DFT results

formula & space group & system & method & result \\
\hline
HgP$_2$ & Cm & - & r2SCAN & lattice constant a 5.682 angstrom; unit-cell parameter b 3.280 angstrom; c-axis lattice parameter 7.881 angstrom; volumetric mass density 6.115 g/cm3; average nearest-neighbor distance ⟨d$_{NN}$⟩ 2.597 angstrom; angle between the a and c axes of the conventional cell 103.9 ° \\
MnNb$_6$Rh & Pm$\bar{3}$ & rhodium-site iridium (Ir$_{\mathrm{Rh}}$), 1 out of 4 & r2SCAN & lattice constant a 5.109 angstrom; average nearest-neighbor distance at the 12-coordinate dopant site 2.860 angstrom; volume change per atom 0.020 % \\
NaCdAs & F-43m & Hg substituting for Cd, 6.25% Hg & r2SCAN & lattice constant a 6.553 angstrom; average nearest-neighbor distance at the 4-coordinate dopant site 2.877 angstrom; volume change per atom 0.089 % \\
AsNb$_4$P$_7$Ta$_4$ & Cm & - & r2SCAN & lattice constant a 15.23 angstrom; unit-cell parameter b 3.353 angstrom; c-axis lattice parameter 11.94 angstrom \\
Br$_2$CdI$_2$Pb & P$\bar{1}$ & - & r2SCAN+rVV10 & lattice constant a 4.286 angstrom; unit-cell parameter b 7.551 angstrom; c-axis lattice parameter 7.858 angstrom; volumetric mass density 5.685 g/cm3; average nearest-neighbor distance ⟨d$_{NN}$⟩ 2.918 angstrom; mean interatomic distance between lead and its 6 nearest neighbouring atoms 3.097 angstrom \\
CdO$_6$Sn$_3$Zn$_2$ & Cm & - & rVV10 & lattice constant a 14.44 angstrom; unit-cell parameter b 5.520 angstrom; c-axis lattice parameter 5.364 angstrom \\
Ti8In2C3N3 & P-3m1 & W substituting for Ti (next to 6 C), 12.5% W & r2SCAN & lattice constant a 3.063 angstrom; c-axis lattice parameter 23.96 angstrom; average nearest-neighbor distance at the 6-coordinate dopant site 2.180 angstrom; volume change per atom -0.256 % \\
Mg3Ir2Ag & - & (110) film, about 11 Å thick (on the ordered crystal's own axes) & PBEsol & lattice constant a 4.489 angstrom; unit-cell parameter b 9.237 angstrom; average nearest-neighbor distance ⟨d$_{NN}$⟩ 2.668 angstrom; thickness t measured between outermost atomic centres 9.261 angstrom \\